Compound  Space group  Theory  Result
ZrTaN  P4/nmm  r2SCAN  shear modulus 111 GPa; elastic modulus (E) 285 GPa
Ni2SiSn  Pbcm  r2SCAN  D_calc 7.64 g/cm3; energy relative to competing phases 90 meV atom⁻¹; cohesive energy per atom 4.61 eV/atom; electronic DOS g(EF) 0.40 per eV per atom